DFT results

According to rev-vdW-DF2, solid Ca(C14H23)2(thf) (C14H23 has SMILES CC(C)c1cc(C(C)C)c(C(C)C)[cH-]1) (molecular crystal, C2/c symmetry, primitive-cell Z = 2, hypothetical structure with the Sr analogue as template) (remark: this method missed its lab check on differences between like compounds; probably too high, as the crystal has no thermal expansion or disorder) has a sublimation entropy at 298 K and 1 bar of 269 J/(mol K).